Computed values

At the PBEsol on rescaled r2SCAN geometries level, cleavage fracture on a (111) plane decorated with Re_Co substitutional defects in CoSi₂ (Fm3̄m, no. 225) (fluorite-type structure, 2.05 Re per nm² (1 per 4 primitive surface cells), charge-neutral cell, cleaved between atomic planes 1.53 Å apart, Si-terminated on both sides) (remark: not checked against measurements) shows a W_sep(with Re) − W_sep(pure) per Re atom for rigid cleavage of -0.42 eV, a rigid-block cohesive strength estimated at the separation of maximum traction in r2SCAN of 28.0 GPa and an estimated change in peak cohesive stress (σ_max − σ_max,pure)/σ_max,pure at the r2SCAN peak-traction opening of -3.9 %.